Crystal & Symmetry & System & Theory & Remark & Result \\
\hline
amorphous Ga-Zn-O with Ga:Zn = 1:2 & - & Ga atom (bonded to 4 O; 3.08 Å from the defect) at an O vacancy holding two H (charge 0; as two H on metals; the missing O was bonded to 1 Ga and 3 Zn; nearest metals Zn at 2.0 Å, Ga at 2.2 Å, Zn at 2.3 Å, Zn at 2.3 Å and Ga at 3.3 Å) & r2SCAN & not checked against measurements; a learned potential made the glass; with the core hole its sign may differ & ΔE$_{B}$(Ga 1s, initial state) with respect to the pristine-film Ga average -0.08 eV; initial-state Ga 1s core-level binding energy shift relative to the same atom in the defect-free structure -0.15 eV \\
bare monoclinic HfO2(001) & - & surface Hf atom (bonded to 4 O, and to O and C of the adsorbate; 0.7 Å below the adsorbate-free surface's top heavy atom) beside reacted AlMe2(OiPr) (split into C4H10AlO (on Hf and O) and CH3 (on Hf)), coverage 0.95 per nm² & r2SCAN ΔSCF on r2SCAN+rVV10 geometries & its lab check passed, but had no case like this; the surface is metastable, as it has a lower form; its calibration, in a metal, may not carry over; other products may be lower; less sure for a transition metal in a compound & Hf 4f7/2 core-level binding energy (CLBE, from the surface's pre-adsorption vacuum level, aligned to one measured peak) 22.15 eV \\
hydroxylated hexagonal La$_{2}$O$_{3}$(0001) (10.0 OH/nm²) & - & surface O atom (bonded to H and La, and to Al of the adsorbate; donating an H bond to O; 0.4 Å above the adsorbate-free surface's top heavy atom) beside the adsorbed product of the step O-H* + O-AlEt2* → (O)2AlEt* + C2H6 (earlier: AlEt3 monomer binds at O-H and loses Et as C2H6), areal coverage of 0.83 per square nanometer & r2SCAN on r2SCAN+rVV10 geometries & one of several forms of this termination; the surface is metastable, as it has a lower form; the product may have lower forms & atoms-in-molecules (AIM) charge on O in the ground state -1.49 e \\
clean AlN(10-10) & - & reaction Ga(C2H5)3(g) → Ga(C2H5)2* + C2H5* (dissociative adsorption; Ga(C2H5)2 goes to the N atom and C2H5 to the Al atom) at two top atoms that face each other across a trough (bare Al and bare N), 1.23 nm² cell & HSE06-D3(BJ)//r2SCAN+rVV10 & r2SCAN+rVV10 missed its lab check on barriers; a higher saddle may lie on the way & activation energy with respect to the adsorbed reactant 0.56 eV; relative energy of the transition state (zero = separated reactants) -2.35 eV; reverse barrier height E$_{b}$,rev 0.29 eV \\
2H-WSe2 (P63/mmc) with Mo on 4.17% of the W sites (6.7×10²⁰ cm⁻³) & - & bulk layered crystal, periodic array of neutral dopants, at the undoped r2SCAN+rVV10 lattice, no spin-orbit coupling & TASK on r2SCAN+rVV10 geometries & not checked against measurements & change in VBM energy due to doping, with the host atom cores as reference -0.004 eV; remaining spectral weight at the top of the valence band 100 %; Mo share of the VB edge 4.1 %; conduction-band shift ΔE$_{c}$ relative to the undoped crystal, aligned at the host cores -0.013 eV; spectral weight retained by the conduction band edge 98 %; atom-projected weight of Mo at the conduction band edge E$_{C}$ 11 % \\
ZrAl3 & I4/mmm & D023 structure, in tension along [100], other stresses relaxed & r2SCAN & past the first instability in r2SCAN & stiffness of the softest long-wavelength acoustic mode at a tensile strain of 12.5% -0.1 GPa; stiffness of the softest long-wavelength acoustic mode at a tensile strain of 15% -30.3 GPa; stiffness of the softest long-wavelength acoustic mode at a tensile strain of 17.5% -26.0 GPa \\
amorphous In-Ga-O with In:Ga = 1:1 & - & Ga atom (bonded to 4 O; 3.56 Å from the defect) at an O vacancy with one H 3.2 Å away (charge -1; as H on metal; the missing O was bonded to 3 In and 1 Ga; the metals nearest to the vacant site are Ga at 1.7 Å, In at 1.8 Å, In at 2.5 Å, Ga at 3.6 Å and Ga at 3.7 Å) & HSE06 on r2SCAN geometries & such values missed their lab check; a learned potential made the glass; metals trap two of the electrons, and in HSE06 such forms are almost never as stable as charge +1 & ⁷¹Ga QCC (C_Q) 10.8 MHz \\
TiN(111) with a full NH adlayer extending the nitrogen sublattice & - & N atom (bonded to 2 H, and to Ti of the surface) of intact adsorbed NH2, areal coverage of 1.08 per square nanometer & r2SCAN ΔSCF on r2SCAN+rVV10 geometries & its lab check passed, but had no case like this; an idealized termination; at best metastable, as a reacted form is lower; a bond of the surface opens; the hole is probably overscreened in this small cell & N 1s core-level binding energy relative to E$_{F}$ (calibrated against one experimental peak) 398.87 eV; XPS chemical shift of N 1s from the substrate component 1.65 eV; N 1s core-level shift from the substrate line (final-state part only) 1.79 eV \\
N adatom on Cl-terminated Ge(111) (one Cl per top-layer Ge atom) & - & surface concentration 0.80E14 cm-2 & HSE06-D3//r2SCAN+rVV10 & not checked against measurements; a bond of the surface opens & binding energy to the surface (negative if bound) -2.50 eV; adsorption energy referenced to half a gas-phase N$_{2}$ molecule 2.41 eV \\
α-cristobalite SiO2(101) with 4.9 single silanols per nm² & - & band of the Si-O stretch of OH bonded to Si (mixed with the motion of the slab's own bonds; bend of OH bonded to Si; 7 modes per cell) at the reacting site before the step Hf-O-H* + ZrCl4 → Hf-O-ZrCl3* + HCl (earlier: HfCl4 binds at O-H and loses Cl as HCl, then H2O replaces the grafted group's Cl with OH, releasing HCl (three times)), 1.6 nm² cell & rev-vdW-DF2 & - & d$_{avg}$ of the bonds involved in the stretching mode 1.634 Å \\
N adsorbed on Ni/Si-terminated NiSi(010) & - & b < a < c setting, N coverage 1.7 nm⁻², lowest-energy site & rev-vdW-DF2 & - & ν$_{min}$(N) (lowest of 3 modes, fixed host) 324 cm⁻¹; second lowest of the three N normal-mode frequencies in a rigid host 451 cm⁻¹; vibrational wavenumber of N in the frozen host (highest of its three modes) 729 cm⁻¹ \\
amorphous SiO2 on amorphous InGaZnO4 & - & interstitial O (charge 0; 1.6 Å into the amorphous SiO2 from the interface; nearest its centre are O at 0.0 Å, O at 1.4 Å and Si at 1.7 Å) in a stack & PBEsol on HSE06 geometries & atoms' shifts narrowly missed their lab check; one small model of the interface & defect-induced initial-state Zn 2p CLS of a single atom at 3.7 Å from the centre of the defect 0.04 eV; defect-induced initial-state Si 2p CLS of a single atom at 3.7 Å from the centre of the defect 0.06 eV; defect-induced initial-state O 1s CLS of a single atom at 3.8 Å from the centre of the defect -0.05 eV \\
monoclinic Ga$_{2}$O$_{3}$ & - & Au$_{\mathrm{Ga}}$ defect, Ga site in a shell of 6 O, mean radius 2.00 Å, charge states 0 and -1 with net moments of 0 μB and 1 μB respectively & HISS & such barriers missed their lab check, and real ones can be far lower & classical barrier to electron trapping by the defect in charge state 0, from configuration-coordinate curves 0.00 eV; Marcus barrier for electron capture in charge state 0 0.00 eV \\
MgZnO2 & Pmc21 & Pt on Mg's site, an ordered alloy, with the pure elements as reservoirs & HSE06 & a hybrid suits this metal reservoir poorly; not checked against measurements & defect formation energy ΔH$_{D}$,q (q = -2, E$_{F}$ = E$_{V}$) 14.17 eV \\
(111) face of bare rhodium & - & ordered monolayer of the thiol C2H6S (R-SH → RS* + ½ H2, R = ethyl), molecules packed at 4.02 per nm², 1 to a cell & optB88-vdW on rev-vdW-DF2 geometries & this kind of calculation missed its lab check; such changes were mostly too negative; noisy by about 0.05 eV & work function difference (coated minus uncoated) -1.58 eV \\
adsorbed SiH$_{3}$ on the Si-terminated (111) surface of C54-phase TiSi$_{2}$ at a C$_{6}$H$_{6}$ precoverage of 1.7 nm⁻² & - & slab cell with a surface area of 1.82 nm² & RPBE//rev-vdW-DF2 & the same calculation in rev-vdW-DF2 missed its lab check on clean surfaces & ΔE$_{form}$ (ref. SiH$_{4}$(g) and H$_{2}$(g)) 0.05 eV \\
the aqueous cleavage of the Si-H bond of Si(SiH3)3-H (a cluster model of silicon) by OH⁻ & - & no further explicit waters, etchant at 1 mol/L, associative path & LC-ωPBE-D3(BJ)/SMD//B3LYP-D4 & this method missed its lab check; with so few waters the barrier may be far off & overall free-energy barrier ΔG‡ (25 °C, largest climb from the reactants or any earlier minimum) 38.4 kJ mol⁻¹; log10 of the per-bond transition state theory rate in s⁻¹ at 25 °C in 1 M etchant 6.1 \\
perovskite SrZrO$_{3}$:K with 2 K on Sr sites and 1 O vacancy in a 8-formula-unit supercell & - & lowest in energy of the configurations tested, no applied stress, space group Pm, referred to pseudocubic axes a ≤ b ≤ c & r2SCAN+rVV10 & not checked against measurements & length of lattice vector a 4.109 Å; b-axis lattice constant 4.113 Å; lattice parameter c 4.114 Å; cell volume per formula unit 69.55 Å³; mean metal–anion–metal bridging angle between octahedra 160.5 °; maximum deviation of the cell angles from 90° 0.1 ° \\
Y-doped wurtzite ZnO with Y on 4.17% of cation sites and charge-compensating vacancies on 2.08% of cation sites & - & unstressed, one Zn$_{45}$Y$_{2}$O$_{48}$ SQS, uniform polarity inversion across the flat-layer hexagonal state & PBEsol & includes an atom's hop to another site & switched charge density along c divided by two (P$_{s}$) 85.5 μC cm⁻² \\
an intermediate of the gas-phase ligand exchange Mo(CH2CHCH2)Cp(CO)2 + Al(CH3)3 → Mo(CH3)Cp(CO)2 + Al(CH2CHCH2)(CH3)2 & - & singlet, with both the old and the new bonds & ωB97M-V//ωB97X-D3(BJ) & not checked against measurements & ΔH(298 K) relative to separated reactants 58.7 kJ mol⁻¹ \\
clean (0001) surface of cobalt & - & C atom (bonded to 2 H, C and Ga; C-C 1.52 Å, C-Ga 2.00 Å) of intact adsorbed GaEt3, areal coverage of 1.19 per square nanometer & RPBE ΔSCF on r2SCAN+rVV10 geometries & not checked against measurements; at best metastable, as a reacted form is lower & core-level C 1s binding-energy shift (relative to C bonded to 2 H, C and Ga in gaseous GaEt3, after adding the adsorbate-free surface's work function) -1.37 eV \\
molybdenum at a Σ7 (321)[$\bar{1}$11] symmetrical tilt grain boundary in face-centered cubic iridium & - & replacing Ir, 1.21 solute atoms per nm² & LAK + Landauer transport & the same calculation in r2SCAN missed its lab check on pure metals' clean boundaries; the solute hardly binds there; the solute's site lies off the boundary plane; may not be converged & excess specific resistance relative to the clean boundary 0.072 fΩ m²; area-specific resistance 0.888 fΩ m²; mean electron reflectance 63.6 %; area-normalised Landauer conductance, G/A 0.7165 ×10¹⁵ S/m² \\
W diffusion along the coincidence interface of Mo(001) with TiN(001) & - & matched at 8:9 surface cells, rotated by 45°, TiN strained by -0.7% and -0.7% & r2SCAN & this method missed its lab check; an idealized interface & segregation energy referenced to the solute's lowest-energy site in bulk Mo (negative values favor segregation) 0.15 eV \\
(100)-oriented freestanding β-Ga$_{2}$O$_{3}$ (C2/m) film 6 cation layers thick & - & indexing cell 12.2 × 3.0 × 5.8 Å, 2×1 surface supercell, bare faces, 2 Mg-for-Ga and 1 O vacancy per 35 Å² cell, dopants in the surface cation layer & LDA on r2SCAN+rVV10 geometries & not checked against measurements & solution energy (taking up rock-salt MgO and giving off β-Ga2O3) 0.640 eV per Mg; doping-induced change in the vacuum level difference (dopant-side surface minus opposite surface) -0.31 eV \\
zinc-blende GaAs & F-43m & interstitial W, net spin 3 μB at charge +3 and 2 μB at charge +2 & r2SCAN & one charge would lose its carrier to a band; such energies were too low in their lab check & E$_{em}$ for electron capture at q = +3 (vertical, if radiative) 0.95 eV \\
initially bare Mo(110), then modified (added N: 10.7 per nm²) & - & recoil ejection of N from the surface, kick along the outward normal to the N atom, which has 3 N-Mo bonds to the surface and lies 0.33 Å below the highest atom, 0.84 nm² cell at 0 K, one trajectory after a recoil of 10.2 eV & r2SCAN molecular dynamics & - & atomic-sphere magnetic moment of the N at t = 4.63 fs 0.00 Bohr magnetons; atomic-sphere magnetic moment of the N at t = 9.69 fs 0.00 Bohr magnetons; atomic-sphere magnetic moment of the N at t = 14.42 fs 0.73 Bohr magnetons; atomic-sphere magnetic moment of the N at t = 20.76 fs 1.20 Bohr magnetons; atomic-sphere magnetic moment of the N at t = 27.67 fs 1.39 Bohr magnetons; atomic-sphere magnetic moment of the N at t = 36.48 fs 1.56 Bohr magnetons \\
dissociation of adsorbed SiH$_{2}$Br to adsorbed SiHBr and H on Sc/Si-terminated ScSi(010) (unit cell with c < a < b) & - & - & rev-vdW-DF2 & not checked against measurements; a bond is so stretched that an adsorbate may be little more than its pieces & energy of reaction with all species adsorbed separately 0.71 eV \\
(100) face of bare copper & - & ordered monolayer of the carboxylic acid C13H23F3O2 (R-COOH → RCOO* + ½ H2, R = 12,12,12-trifluorododecyl), molecules packed at 3.16 per nm², 1 to a cell & r2SCAN+rVV10 on rev-vdW-DF2 geometries & this kind of calculation missed its lab check; such changes were mostly too negative & work function difference (coated minus uncoated) -0.22 eV \\
N1 V2 & P$\bar{3}$1m, trigonal & O diffusing interstitially, in the (001) plane, along the fastest direction, H$_{2}$O and H$_{2}$ at 1 bar each, hypothetical dilute solid solution with no compound phases & PBEsol + harmonic transition-state theory on rescaled r2SCAN geometries and vibrations & not checked against measurements; one saddle of the network is mostly a move of host atoms, with an assumed prefactor & log10 P (permeability in atoms/m/s, T = 100 °C) -5.0; log10 P (permeability in atoms/m/s, T = 400 °C) 6.0; log10 P (permeability in atoms/m/s, T = 800 °C) 11.3 \\
hydroxylated wz-ZnO(0001) (5.6 μ-OH nm⁻²) & - & surface O atom (bonded to 2 Zn, and to Sn of the adsorbate; 0.2 Å above the adsorbate-free surface's top heavy atom) beside the adsorbed product of the step O-H* + Sn(iPr)(NMe2)3 → O-Sn(iPr)(NMe2)2* + HNMe2, areal coverage of 0.92 per square nanometer & HSE06 ΔSCF on r2SCAN+rVV10 geometries & its lab check passed, but had no case like this; the slab has an unscreened polarization field; the slab's own field lowers the top's lines by roughly 0.2 eV against the substrate's; the product may have lower forms & O 1s core-level binding energy (CLBE, from the surface's pre-adsorption vacuum level, aligned to one measured peak) 532.17 eV; XPS chemical shift of O 1s from the substrate component -0.94 eV \\
4H-SiC & P63mc & Be on Si's site next to Be on Si's site, in its lowest form at each charge & HSE06 & not checked against measurements & formation enthalpy change ΔH$_{f}$ of the defect (q = -1, E$_{F}$ = E$_{VBM}$) at -1.5% hydrostatic volumetric strain -12 meV; formation enthalpy change ΔH$_{f}$ of the defect (q = -1, E$_{F}$ = E$_{VBM}$) at +1.5% hydrostatic volumetric strain -2 meV; ΔE$_{form}$ (-2% biaxial strain, (001) plane, q = -1, E$_{F}$ at VBM) -301 meV; ΔE$_{form}$ (+2% biaxial strain, (001) plane, q = -1, E$_{F}$ at VBM) -122 meV; change in defect formation energy at -1% strain under uniaxial stress along [100] for charge state -1, most favorable orientation, Fermi level at the VBM -129 meV; change in defect formation energy at +1% strain under uniaxial stress along [100] for charge state -1, most favorable orientation, Fermi level at the VBM -53 meV \\
initially bare tetragonal SrTiO3(001), TiO2-ended, after replacing 2.5 O per nm² by 2 Br each & - & removal of one surface atom as SrBr2(g), 1.21 nm² cell & RPBE//r2SCAN+rVV10 & not checked against measurements; a rebuilt layer, which a real surface needn't reach; an upper bound & energy of removal at the most favourable site found, using surface ligands where any are needed 1.51 eV \\